DFT results

1. fcc-Rh(111)/melt-quenched-W$_2$N/fcc-Rh(111) stack with a barrier of about 10 Å, lowest-energy of 3 small samples, listed bottom to top, close-packed rows parallel, both leads aligned: r2SCAN meta-GGA (remark: a learned potential made the glass) mean Bader charge of the interlayer's W atoms 0.91 e, mean Bader charge of the interlayer's N atoms -1.52 e